Calculated properties

crystal & symmetry & case & theory & result \\
\hline
RbKOsO2F4 & Cm & at 8 GPa & HSE06 & maximum distance from K to its first-shell neighbors 3.064 Å; relative volume change -16.84 % \\
triclinic K₂Sn₄SeS₇ & P1 & - & HSE06 & maximum distance from K to its first-shell neighbors 4.069 Å \\
orthorhombic KCO₂H & Cmcm & +1% biaxial strain parallel to (100) & HSE06 & maximum distance from K to its first-shell neighbors 3.559 Å; strain along the (100) plane normal -0.560 % \\
orthorhombic Fr₃KBr₄ & Cmmm & -3% uniaxial strain parallel to [010] & HSE06 & maximum distance from K to its first-shell neighbors 3.541 Å; average lateral strain 0.438 % \\
K2PdHg2Cl8 & C2/m & -1.5% biaxial strain in the (100) plane & HSE06 & maximum distance from K to its first-shell neighbors 3.979 Å; strain along the (100) plane normal 0.447 % \\
K2N2Cl & C2/m & +1.5% uniaxial strain along [100] & r2SCAN & maximum distance from K to its first-shell neighbors 3.138 Å; average lateral strain -0.450 % \\
orthorhombic KNaTa₂O₆ & Amm2 & +4.5% biaxial strain parallel to (001) & PBEsol & maximum distance from K to its first-shell neighbors 2.933 Å; strain along the (001) plane normal -3.043 % \\
KFeSe2 & C2/c & -0.75% biaxial strain in the (001) plane & r2SCAN & maximum distance from K to its first-shell neighbors 3.556 Å; strain along the (001) plane normal 0.241 % \\
orthorhombic K₂CdGe & Cmcm & - & HSE06 & maximum distance from K to its first-shell neighbors 4.420 Å \\
triclinic RbKAg₂Cl₆ & P-1 & at p = 2 GPa & r2SCAN & maximum distance from K to its first-shell neighbors 3.566 Å; relative volume change -10.90 % \\